First-principles data

According to r2SCAN+rVV10, F/Ir(100) with 13.6 F atoms nm⁻² adsorbed on the originally clean surface (1.18 nm² slab cell) (remark: from a provisional projection) has a baseline mean ICOHP per surviving Ir–Ir back bond, prior to modification, surface Ir that goes on to bond 1 added F of -1.62 eV and a mean ICOHP of the intact Ir–Ir back bonds after modification, for surface Ir bonded to 1 added F of -1.52 eV.